DFT results

Crystal & Space group & Method & net spin moment [Bohr magnetons per atom] \\
\hline
UNa₃I₂Cl₆ & C2/m & r2SCAN+U & 0.08 \\
lithium tungsten fluoride Li₂WF₆ & P4₂/mnm & r2SCAN+U & 0.22 \\
thallium protactinium neptunium oxide Tl₄Pa₃NpO₁₂ & Im3̄m & r²SCAN & 0.00 \\
intermetallic CoSn & P6₃/mmc & r²SCAN & 0.00 \\
C₁₀H₁₄Cl₂CoN₂O₂ & P1̄ & r2SCAN+rVV10 & 0.00 \\
Li₄Ni₃FeP₄O₁₆ & Pm & r2SCAN+U & 0.07 \\
bismuth iron indium oxide Bi₂FeInO₆ & R3 & r2SCAN+U & 0.00 \\
CoAg₂Ba₂O₂Se₂ & I4/mmm & r²SCAN & 0.00 \\
lanthanum iron silicide LaFeSi₂ & Cmcm & r²SCAN & 0.00 \\
intermetallic NiPt₂ & P3̄m1 & r²SCAN & 0.00 \\
lanthanum copper palladium oxide La₂CuPdO₆ & P2₁/c & r²SCAN & 0.10 \\
U2RhIn8 & P4/mmm & r²SCAN & 0.00 \\